Computed values

Q: What does GGA-PBEsol give for a single Au atom adsorbed on Mo(110) at a biaxial strain of −1.5% (remark: not checked against measurements)?
A: The hopping diffusion barrier in the easiest direction is 0.235 eV.

Q: What does r2SCAN on HSE06 geometries give for Cl on O's site next to Ga on Zr's site in monoclinic ZrO2 [P21/c] (charge +1, spin 1/2, on the O site with 3 Zr at a mean 2.09 Å, about C1 symmetry, nucleus: O with 2 Zr at 2.05 to 2.11 Å and 1 O at 2.26 Å, with the most spin) (remark: this charge is never the stable one)?
A: The quadrupole coupling eQVzz/h of ¹⁷O is -10.1 MHz and the net spin on the atom (in its Voronoi cell) is 0.593 electrons.

Q: What does LC-ωPBE-D3(BJ)/SMD//B3LYP-D4 give for the aqueous SiH$_{2}$(OH)-H + F⁻ reaction (Si–H scission) (3 added explicit waters, c(etchant) = 1 mol/L, along the associative path) (remark: this method missed its lab check)?
A: The Gibbs energy barrier at 25 °C (largest rise from the reactants or any minimum reached first) is 98.1 kJ/mol and the log10 of the Eyring rate per bond in s⁻¹ (25 °C, 1 mol/L of etchant) is -4.4.

Task: estimate the ωB97M-V/SMD//B3LYP-D4 with 12 explicit outer waters result for the acid–base equilibrium [Rh(NH$_{3}$)(H$_{2}$O)$_{5}$]³⁺ ⇌ H⁺ + [Rh(NH$_{3}$)(OH)(H$_{2}$O)$_{4}$]²⁺ in aqueous medium (remark: this method missed its lab check; the method's mean absolute error on like measurements is 1.6 log units).
Answer: pKa at 25 °C 0.8 and standard Gibbs energy of reaction at 25 °C 4.7 kJ/mol

Q: What does r2SCAN with HSE06 band edges give for the Ni$_{\mathrm{In}}$ defect in InAl$_{3}$P$_{4}$ [P$\bar{4}$3m] (chemically ordered alloy) (remark: a charge may not be stable; this method missed its lab check)?
A: The highest stable charge is 1 e and the lowest stable charge is -2 e.

Q: What does optB88-vdW//rev-vdW-DF2 give for the reaction CH2C(CH2)N* → CH2C(CH)N* + H* on Al/Cu-terminated η2-CuAl(001) (axes b < c < a) (remark: the same calculation in rev-vdW-DF2 missed its lab check)?
A: The activation barrier from the adsorbed reactant is 2.04 eV.

Task: estimate the RPBE//r2SCAN+rVV10 result for the removal of one surface atom as H2O(g) on initially bare anatase TiO2(001), after adsorbing 7.0 HCl per nm² (1.28 nm² cell) (remark: not checked against measurements; a rebuilt layer, which a real surface needn't reach; an upper bound; the starting surface has a lower form).
Answer: removal energy (at the easiest site found, with any ligands taken from the surface) 0.69 eV

Q: What does HSE06-D3(BJ)//r2SCAN+rVV10 give for the etch step (*N)3SiF + HF(g) → (*N)2SiF2 + *NH (HF breaking the Si-N back bond) on β-Si$_{3}$N$_{4}$(10$\bar{1}$0) (NH$_{2}$: 4.5 nm⁻², NH: 4.5 nm⁻²) (A$_{cell}$ = 1.32 nm²) (remark: not checked against measurements)?
A: The adsorption energy before reaction (negative if bound) is -0.91 eV, the reaction energy (from the separated reactants to the product) is -0.30 eV and the reaction energy (from the separated reactants to the product, at the best site found) is -0.49 eV.

Q: What does CCSD(T)//ωB97X-D3(BJ) give for the dissociation of gaseous HfCl$_{3}$(NSi$_{2}$H$_{6}$) into HfCl$_{3}$ and NSi$_{2}$H$_{6}$ (remark: not checked against measurements)?
A: The bond dissociation energy at 0 K is 5.08 eV.

Task: estimate the r2SCAN molecular dynamics result for the recoil ejection of Cl from the surface of AlN(0001), with NH2 on three in four of the top Al atoms and NH3 on the rest, then modified (NH2 replaced by Cl: 1.0 per nm²) (Cl atom 0.22 Å below the topmost atom, with 1 Cl-Al bond to the surface, 6.736 eV recoil along the outward surface normal, 1.00 nm² cell, 0 K, single trajectory).
Answer: magnetic moment within the Cl's atomic spheres (at 68.78 fs) 0.00 μB

Task: estimate the ωB97M-V/SMD//B3LYP-D4 result for F⁻-induced Si-H bond rupture in the SiH$_{2}$(GeH$_{3}$)-H cluster of SiGe, with NH$_{4}$⁺, in water (3 more waters included explicitly, 1 mol dm⁻³ etchant with its components already associated, proceeds associatively) (remark: this method missed its lab check).
Answer: electronic energy of the reactant complex relative to the separated reactants -22.4 kJ/mol, electronic energy of the first transition state relative to the separated reactants (Si-F forms) 7.8 kJ/mol, electronic energy of the intermediate relative to the separated reactants (adduct) -9.0 kJ/mol, electronic energy of the second transition state relative to the separated reactants (Si-H breaks and H transfer) 49.8 kJ/mol and electronic energy of the product complex relative to the separated reactants -58.3 kJ/mol

Task: estimate the HISS result for near-interfacial V_O defect containing 2 added H atoms, a-HfO$_{2}$ on a-InGa$_{3}$Zn$_{2}$O$_{8}$ (0.7 Å deep in a-InGa$_{3}$Zn$_{2}$O$_{8}$, measured from interface 1) (remark: one site in one model; one charge is only metastable; the glass itself may hold the carrier; the passivant doesn't stay bonded at the defect; the same calculation in HSE06 missed its lab check).
Answer: transition level above valence band of amorphous InGa3Zn2O8 (+2/0) 4.33 eV